## rutile TiO2 with 1 Al for Ti and 1 interstitial H in 8 formula units, lowest arrangement found, (101) film clamped to the lattice of IrO2, space group P1, the ideal rutile cell's axes, single domain at 0 K and fixed strain
r²SCAN+rVV10 with PBEsol's Born charges and ε∞ results
remark: this method missed its lab check; for one orientation of the dopants; the cell is polar, so this may be a frozen ferroelectric's response; r2SCAN+rVV10 missed a lab check of how strain shifts anatase's soft mode; undoped rutile TiO2 comes out much too soft
induced OOP polarization at 1 MV/cm (dielectrically softer sense): 12.23 μC cm⁻²
dielectric energy storage density under 1 MV/cm perpendicular to the film for the softer field sign: 6.02 J/cm³